Simulation summary

## orthorhombic IrLa$_{3}$Sr (Imma)
DFT-r2SCAN results
Fermi-level density of states: 1.12 per eV per atom